Relaxed structures from a DFT study of the reaction Al(CH3CH(CH2)CH3)3* → Al(CH3CH(CH2)CH3)2* + CH3CH(CH2)CH3* on Al/Sc-terminated Al3Sc(111) precovered with 2.5 (Cp) per nm²

They can include metastable forms and reference structures, such as a clean host or a free molecule. Learned potentials proposed many of the starting structures, and made any amorphous part.

A slab (Al84C25H25Sc28), relaxed in rev-vdW-DF2 with the first 56 atoms held:
162
Lattice="15.3199 0 0 -7.66 13.2674 0 0 0 30" pbc="T T F"
Sc 0 0 6
Al 7.66 0 6
Al 2.736 0.948 6
Al 10.396 0.948 6
Sc 5.471 1.895 6
Al 13.131 1.895 6
Al 0.547 2.843 6
Al 8.207 2.843 6
Al 3.283 3.791 6
Sc 10.943 3.791 6
Al -1.641 4.738 6
Al 6.019 4.738 6
Sc 1.094 5.686 6
Al 8.754 5.686 6
Al -3.83 6.634 6
Al 3.83 6.634 6
Al -1.094 7.581 6
Sc 6.566 7.581 6
Al 1.641 8.529 6
Al 9.301 8.529 6
Sc -3.283 9.477 6
Al 4.377 9.477 6
Al -0.547 10.424 6
Al 7.113 10.424 6
Al -5.471 11.372 6
Sc 2.189 11.372 6
Al -2.736 12.32 6
Al 4.924 12.32 6
Al 6.019 0.316 8.364
Al 13.678 0.316 8.364
Al 1.094 1.264 8.364
Sc 8.754 1.264 8.364
Al 3.83 2.211 8.364
Al 11.49 2.211 8.364
Sc -1.094 3.159 8.364
Al 6.566 3.159 8.364
Al 1.641 4.107 8.364
Al 9.301 4.107 8.364
Sc 4.377 5.054 8.364
Al 12.037 5.054 8.364
Al -0.547 6.002 8.364
Al 7.113 6.002 8.364
Al 2.189 6.95 8.364
Sc 9.848 6.95 8.364
Al -2.736 7.897 8.364
Al 4.924 7.897 8.364
Sc 0 8.845 8.364
Al 7.66 8.845 8.364
Al -4.924 9.793 8.364
Al 2.736 9.793 8.364
Al -2.189 10.74 8.364
Sc 5.471 10.74 8.364
Al 0.547 11.688 8.364
Al 8.207 11.688 8.364
Sc -4.377 12.636 8.364
Al 3.283 12.636 8.364
Sc 12.039 0.644 10.709
Al 7.141 1.592 10.74
Sc 2.196 2.523 10.718
Al 9.823 2.516 10.748
Sc 7.655 4.426 10.728
Al 10.377 5.406 10.744
Sc -2.192 6.316 10.723
Sc 3.276 8.219 10.702
Sc 8.743 10.114 10.711
Sc -1.087 12.017 10.716
Al 4.353 0.592 10.755
Al -0.541 1.572 10.818
Al 4.907 3.523 10.752
Al 12.638 3.468 10.758
Al 0.011 4.439 10.807
Al 2.715 5.37 10.811
Al 5.479 6.33 10.811
Al 0.554 7.255 10.801
Al 8.186 7.266 10.803
Al -4.37 8.225 10.817
Al -1.662 9.171 10.787
Al 6.01 9.151 10.821
Al 1.101 10.137 10.804
Al -3.813 11.04 10.805
Al 3.823 11.071 10.822
Al 6.564 12.019 10.823
Al -6.03 12.958 10.814
Al 1.651 12.95 10.824
Sc 5.472 1.909 13.037
Sc 10.938 3.797 13.038
Al 3.84 6.583 13.05
Al -1.053 7.648 13.035
Al 9.297 8.469 13.048
Al -5.401 11.406 13.047
Al 7.622 0.134 13.103
Al 2.831 0.934 13.116
Al 10.366 1.058 13.123
Al 0.485 2.884 13.052
Al 5.949 4.682 13.133
Al 8.832 5.676 13.13
Al 11.431 6.571 13.133
Al 1.591 8.591 13.059
Al 4.377 9.539 13.115
Al -0.568 10.371 13.052
Al 7.038 10.428 13.085
Al 4.939 12.291 13.094
Al 13.113 1.956 13.179
Al 3.335 3.787 13.172
Al -1.686 4.684 13.162
Al -2.746 12.367 13.193
Al 8.2 2.868 13.297
Sc 0.037 0.005 13.604
Sc 1.072 5.709 13.626
Sc 6.559 7.545 13.63
Sc 2.125 11.454 13.622
Sc -3.305 9.442 13.661
H 8.818 0.568 15.701
C 1.028 0.933 15.74
H -0.376 11.637 15.743
C 0.711 11.642 15.74
C 1.52 12.809 15.709
H 1.779 1.719 15.756
C 6.274 6.24 15.804
C 7.605 6.732 15.81
C 0.343 6.775 15.808
C 1.762 6.768 15.809
H 2.393 7.651 15.846
H 10.312 7.667 15.821
C -2.845 8.195 15.826
C -4.242 8.437 15.808
H -5.332 12.4 15.772
C 2.875 12.409 15.843
C -6.336 12.812 15.75
C -0.382 1.084 15.858
C 1.04 4.593 15.906
H 5.986 5.191 15.857
C -0.106 5.431 15.864
C 2.195 5.416 15.88
H 8.504 6.12 15.866
H -2.386 7.211 15.859
C 5.395 7.354 15.869
H -0.279 7.662 15.85
C 7.547 8.151 15.876
C 6.182 8.533 15.92
C -2.187 9.45 15.935
C -4.447 9.838 15.89
C 1.569 10.521 15.912
C 7.761 12.102 15.857
H 3.714 13.093 15.928
C 6.709 13.054 15.924
H -0.924 2.022 15.955
H 1.029 3.518 16.04
H -1.138 5.1 15.958
H 3.223 5.073 15.971
H 4.317 7.303 15.972
H 8.395 8.819 15.981
H 1.251 9.492 16.047
H 5.81 9.548 16.038
H -5.409 10.333 15.977
C -3.175 10.465 15.972
C 2.904 10.994 15.977
H 7.648 11.026 15.964
H -1.118 9.604 16.051
H -2.993 11.529 16.112
H 5.661 12.823 16.081
H 3.786 10.386 16.159
